HfCoNiSi2 (space group No. 119), (100) facet, t_film = 5.6 Å by DFT (LDA) -> magnetic moment 0.00 Bohr magnetons per atom
orthorhombic MnCoSi (space group No. 62), (010) facet, t_film = 3.6 Å by DFT-PBEsol -> magnetic moment 1.47 Bohr magnetons per atom
Fe3Co (space group No. 65), (010) facet, t_film = 4.0 Å by DFT-PBE -> magnetic moment 2.48 Bohr magnetons per atom
PdNi (space group Pmmn), (100) surface, 5.4 Å film by vdW-DF-cx -> magnetic moment 0.56 Bohr magnetons per atom